AlNi (space group #221), Cu_Ni–O_Ni pair (with O off-center), isostructural with CsCl, 108 atomic sites per supercell | RPBE on rescaled r²SCAN geometries (remark: not checked against measurements; may include binding to the vacancy beside O) | binding energy E_b in the most energetically favorable arrangement identified (positive values indicate attraction): 0.039 eV
amorphous In-Ga-Zn oxide (In:Ga:Zn = 3:1:1), In atom (with a share of the trapped electrons; neighbours O at 2.15, 2.17 and 2.26 Å; nearest metal Zn at 2.52 Å; 2.68 Å from the defect) at interstitial H (charge -1; as a hydroxyl; nearest metals In at 2.4 Å, In at 2.7 Å, In at 2.7 Å, In at 3.0 Å and Ga at 3.2 Å) | r2SCAN (remark: such values missed their lab check, which had only other elements; a learned potential made the glass; the structure isn't a minimum in HSE06; it may ionize in a larger cell; metals trap two of the electrons, and in HSE06 such forms are almost never as stable as charge +1) | ¹¹⁵In C_Q: -297 MHz | asymmetry parameter η of the electric field gradient tensor: 0.86
second intermediate in Ga–Sb bond cleavage of GaCl2(H2O)-SbH2 (GaSb cluster model) by H3PO4 in water, 3 further explicit waters, etchant at 1 mol/L, a path on which the metal first binds the new group; at this point: with the bond whole and a new group other than water on the metal | ωB97M-V/SMD//B3LYP-D4 | Ga-Sb Wiberg bond order (bond to the leaving group): 0.79 | charge of the central Ga in Knizia's intrinsic atomic orbital scheme: 0.77 e | leaving Sb atom charge (IAO): 0.75 e
Si(100)-2×1 with both atoms of every dimer capped by a single H, reaction Si-H* + Ni(acac)2 → Si-Ni(acac)* + Hacac (ligand exchange on a hydrogen-ended surface), A = 1.18 nm² per surface cell | r²SCAN+rVV10 | d_Ni-Si (new bond, final state): 2.11 Å
α-quartz O2Si, Re-for-Si substitution (ReSi), charge 0, spin 1/2, about C2 symmetry, nucleus: O with 1 Si at 1.62 Å and 1 Re at 1.89 Å, 1.89 Å from the atom with the most spin, mean of 2 alike | HSE06 | a_iso(¹⁷O): -1.85 MHz | electron–nuclear dipolar coupling constant T for ¹⁷O (A∥ = A_iso + 2T): -11.6 MHz | electric quadrupole interaction constant eQV_zz/h of O-17: -4.72 MHz | η_Q: 0.35 | spin-up minus spin-down electron count in the atom's Voronoi cell: 0.066 electrons | local p-channel spin population (PAW-sphere projection): 0.035 electrons
reaction 7 CoSi(s) + Co(iPr-amd)2(g) → 4 Co2Si(s) + Si3N4(s) + 15/2 C(s) + 17/2 CH4(g), iPr-amd: N,N'-diisopropylacetamidinate | optB88-vdW//rev-vdW-DF2 (remark: this method missed its lab check, putting depositions too far uphill) | reaction energy without zero-point or thermal corrections: -10.81 eV | reaction free energy at 200 °C with each gas at 1 bar: -15.92 eV | reaction free energy at 300 °C with each gas at 1 bar: -16.83 eV | reaction free energy at 400 °C with each gas at 1 bar: -17.72 eV
amorphous ternary oxide containing indium and zinc in a mole ratio of 5 to 1, O atom (bonded to 1 In and 2 Zn; 3.92 Å from the defect) at an O vacancy holding two H (charge +2; as one H on metal and a hydroxyl; the missing O was bonded to 3 In; nearest metals In at 1.9 Å, In at 2.2 Å, In at 2.7 Å, In at 3.1 Å and In at 3.3 Å) | r2SCAN (remark: not checked against measurements; a learned potential made the glass; without the cell's charged background, about 0.2 eV higher per unit of positive charge; with the core hole its sign may differ) | initial-state O 1s core-level binding energy shift relative to the O average in the defect-free film: -0.39 eV | initial-state O 1s core-level binding energy shift relative to the same atom in the defect-free structure: 0.11 eV
Al7N8Sc (space group #8), interstitial Ag (Ag_i), alloy with an ordered atomic arrangement | r2SCAN (remark: the spin is unsure; a lower state may be missing) | number of singly occupied orbitals in the +3 charge state: 0.0 | number of singly occupied orbitals in the +2 charge state: 1 | number of singly occupied orbitals in the +1 charge state: 0.0 | number of singly occupied orbitals in the -1 charge state: 0.0 | local magnetic moment on the Ag atom in charge state +2, within its PAW sphere: 0.25 μB
gas-phase reaction SiF4 + CH3SH → SiF3SCH3 + HF | ωB97M-V//ωB97X-D3(BJ) | enthalpy change from reactants to products at 298 K: 88.2 kJ mol⁻¹ | Gibbs free energy of reaction at 100 °C and 1 bar: 88.8 kJ mol⁻¹ | Gibbs free energy of reaction at 200 °C and 1 bar: 89.2 kJ mol⁻¹ | Gibbs free energy of reaction at 300 °C and 1 bar: 89.5 kJ mol⁻¹ | Gibbs free energy of reaction at 400 °C and 1 bar: 89.7 kJ mol⁻¹
exchange reaction TiI4(g) + In(CH3)3(g) → Ti(CH3)I3(g) + In(CH3)2I(g) | transition-state theory with Eckart tunneling on PBE0-D3(BJ)//ωB97X-D3(BJ) (remark: not checked against measurements; part of the path wasn't followed, so the barrier may be higher) | log10(k_∞/cm³ molecule⁻¹ s⁻¹) at 100 °C: -16.7 | log10(k_∞/cm³ molecule⁻¹ s⁻¹) at 200 °C: -16.4 | log10(k_∞/cm³ molecule⁻¹ s⁻¹) at 300 °C: -16.2 | log10(k_∞/cm³ molecule⁻¹ s⁻¹) at 400 °C: -16.0
CH3CH2CH2CH2* → CH3CH2CH2CH* + H* on the Mo/Si-terminated (110) surface of tetragonal MoSi2 | RPBE//rev-vdW-DF2 (remark: not checked against measurements) | ΔE_rxn (species adsorbed separately): 0.19 eV
ZnO in the flat-layer P6_3/mmc-type hexagonal structure (planarity imposed), 8.33% of cation sites occupied by Ca, Zn44Ca4O48 SQS supercell, one configuration, coherent with wurtzite (0001) at +1% biaxial strain | HSE06 on r²SCAN+rVV10 geometries (remark: not checked against measurements) | valence-band edge referenced to that of the wurtzite film, with anion-site alignment: 0.10 eV | lowest unoccupied eigenvalue with the wurtzite film's set to zero (anion alignment): 0.41 eV
N2H4 adsorbed on amorphous HfO2 with 6.7 F per nm², coverage 0.84 per nm², intact | rev-vdW-DF2//r²SCAN+rVV10 (remark: not checked against measurements; one small patch, and a learned potential made the glass; the surface is metastable, as it has a lower form; a bond of the surface opens) | E_ad (negative values indicate attraction to the surface): -1.66 eV
amorphous Ga-Zn oxide (Ga:Zn = 5:1), O atom (neighbours Ga at 1.82 Å (which has 4 O), Ga at 1.87 Å (4 O), Ga at 2.06 Å (5 O)), defect-free, quenched sample 3 | r2SCAN (remark: not checked against measurements; a learned potential made the glass) | initial-state O 1s core-level binding energy shift relative to the O average in the defect-free film: 0.33 eV
vacant O site near the interface of orthorhombic-phase HfO2(100) on amorphous SiO2, 3.0 Å deep on the o-HfO2 side of interface 2, site bound to 4 Hf | HSE06 (remark: one site in one model) | net spin moment, q = 0: 0.00 μB | shortest distance between Hf atoms on opposite sides of the vacancy, charge state 0: 3.36 Å
monoclinic O2Zr, defect pair of a La-for-Zr substitution and a C-for-O substitution (LaZr–CO), global-minimum configuration found for each charge state | r2SCAN (remark: not checked against measurements) | relaxation volume in charge state -1 with the Fermi level at the valence band maximum: 17.4 Å3 | relaxation volume (charge state -1, electron reservoir at the CBM): 17.2 Å3 | rate of change of the formation energy with equibiaxial tensile strain in (001), charge -1, Fermi level at the top of the valence band: -279 meV/% | strain derivative of the defect formation energy under uniaxial tension along [100], charge state -1, Fermi level at the VBM: -68 meV/%